{"compound": "ZrIr2In", "space_group": "I4/mmm", "system": "(100) surface, 4.3 Å film", "method": "DFT (PBEsol)", "remark": "doubtful", "near-Fermi-level density of states (DOS, window half-width ≈ 0.2 eV) [states/eV per atom]": 0.779}
{"compound": "SrNiCuSi", "space_group": "P-6m2", "system": "(11-20) surface, 4.0 Å film", "method": "HSE06 hybrid DFT", "calculated energy gap [eV]": 0.00}
{"compound": "Rh3CuAl4", "space_group": "Pmmm", "system": "nickel incorporated on the copper sublattice (Ni(Cu)), 1 out of 4", "method": "DFT (PBEsol)", "near-Fermi-level density of states (DOS, window half-width ≈ 0.4 eV) [states/eV per atom]": 0.384}
{"compound": "VPd6CuAu", "space_group": "Cm", "method": "DFT-LDA", "calculated energy gap [eV]": 0.00}
{"compound": "AlB2-type ZrB2", "space_group": "P6/mmm", "system": "antimony incorporated on the zirconium sublattice (Sb(Zr)), 12.5% Sb doping", "method": "vdW-DF3-opt1", "near-Fermi-level density of states (DOS, window half-width ≈ 0.4 eV) [states/eV per atom]": 0.161}
{"compound": "TeSe2", "space_group": "C2", "system": "isolated sheet, 3L", "method": "SCAN+rVV10", "E_vac − E_VBM [eV]": 5.25}
{"compound": "TiVWMn", "space_group": "F-43m", "method": "MACE-MPA-0 (machine-learned potential)", "polycrystalline P-wave velocity [km/s]": 5.377, "vt (polycrystal) [km/s]": 2.507, "ΘD (elastic) [K]": 348.3}
{"compound": "(1 0 0) NbMo4 surface", "space_group": "I4/m", "system": "3.5 Å thick", "method": "HSE06 hybrid DFT", "electron work function [eV]": 4.22}